With PBEsol, we obtain for AsTeS$_2$ (P1) a volume of 27.9 Å³/atom. With PBEsol+DMFT, we obtain for Sc$_6$Ru$_4$FeCo (P4/mmm) (superlattice with 1/1 periodicity) a largest lasting moment of a d shell in the paramagnet of 1.125 μB, a largest instantaneous moment of a d shell of 1.952 μB and a mass enhancement of the quasiparticles of 1.693. Calculations on CrZrTaC$_3$ (Imm2) with optPBE-vdW (remark: doubtful: it includes the strain energy of another functional's geometry) yield a formation energy of -0.45 eV/atom. Calculations on ordered Sn$_3$Te$_{0.5}$Se$_{0.5}$ (Pmmm) (superlattice with 1/1 periodicity) with SevenNet-0 (machine-learned potential) yield a shear modulus (Hill average) of 18.43 GPa, a Young's modulus (Hill average) of 47.77 GPa, a Poisson's ratio (Hill average) of 0.296, a longitudinal speed of sound in a polycrystal of 3.148 km/s, a transverse speed of sound in a polycrystal of 1.696 km/s and an elastic Debye temperature of 181.9 K. With r2SCAN, we obtain for Co$_4$Fe (R$\bar{3}$m) a magnetic moment of 2.00 μB/atom. Measurements on Fe0.2Co0.8 (alloy) find a saturation moment per atom of 1.95 μB. With PBEsol, we obtain for KBiSTe (P2$_1$/m) a hole mass (harmonic mean over directions) of 0.895 m_e. With r2SCAN, we obtain for BaCaZn2Bi2H2 (Pm) (1 + 1 superlattice) a volume of 22.8 Å³/atom. With r2SCAN, we obtain for Ag4Si2TeSSe4 (Cm) (1 + 1 superlattice) (remark: doubtful) a hole mass (harmonic mean over directions) of 0.883 m_e. Calculations on LiCoIrSi (F-43m) (1 + 1 superlattice) with SevenNet-0 (machine-learned potential) yield a volume of 11.6 Å³/atom. Calculations on CrWB$_8$ (P2/m) (superlattice with 1/1 periodicity) with rMGGAC yield a density of states within about 0.4 eV of the Fermi level of 0.125 states/eV per atom. With r2SCAN, we obtain for Ni$_2$BC (Amm2) (superlattice with 3/3 periodicity) a density of states within about 0.4 eV of the Fermi level of 0.443 states/eV per atom. With r2SCAN, we obtain for Ta$_4$CoNi (Cmme) (superlattice with 1/1 periodicity) (remark: doubtful: two programs disagree under PBEsol) a refractive index at 589 nm of 3.489, an extinction coefficient at 589 nm of 3.611 and an extinction coefficient at 193 nm of 2.557. With optB88-vdW, we obtain for Rb$_2$Pt$_3$S$_4$ (Fmmm) a formation energy of -0.95 eV/atom. Calculations on ordered Zr$_{0.5}$Hf$_{0.5}$Si (Pmn2$_1$) with PET-MAD-S 1.6 (machine-learned potential) yield an elastic Debye temperature of 432.1 K. Calculations on a two-dimensional structure of Ni$_2$SnTe$_2$ with HSE06+D3(BJ) yield a calculated band gap of 0.00 eV. Calculations on ordered HfNbCSe$_{0.5}$S$_{0.5}$ (P3m1) (superlattice with 2/2 periodicity) with vdW-DF-cx (remark: doubtful: it includes the strain energy of another functional's geometry) yield a formation energy of -1.16 eV/atom. Calculations on cubic CaSiO3 perovskite (Pm-3m) with SCAN yield an electron effective mass of 0.38 m_e. With PET-OMAD-S (machine-learned potential), we obtain for Sr$_2$Ag$_2$Pd$_2$ZnGe$_3$ (P$\bar{4}$m2) (superlattice with 1/1 periodicity) a bulk modulus of 81 GPa. With r2SCAN, we obtain for YNiCuCd (R3m) a density of 7.388 g/cm³, a mean distance to the nearest neighbour of 2.652 Å, a lattice constant a of 4.447 Å, a lattice constant c of 12.74 Å and a mean distance from Cd to its 6 nearest neighbours of 2.640 Å. With PBEsol+SOC, we obtain for Cu$_6$InSn (P4/nmm) (superlattice with 2/2 periodicity) a density of states within about 0.4 eV of the Fermi level of 0.261 states/eV per atom. Calculations on Mo$_2$C (P$\bar{3}$m1) with rev-vdW-DF2 yield a density of states within about 0.4 eV of the Fermi level of 0.529 states/eV per atom. With PBEsol, we obtain for VPdAu (Pmmn) (superlattice with 2/2 periodicity) a mean distance from Au to its 12 nearest neighbours of 2.776 Å. Calculations on U$_2$CuAuSn$_2$ (P$\bar{6}$m2) (superlattice with 1/1 periodicity) with rVV10 yield a calculated band gap of 0.00 eV. Calculations on PbO (Pmn21) with HSE06 yield a hole mass (harmonic mean over directions) of 1.729 m_e.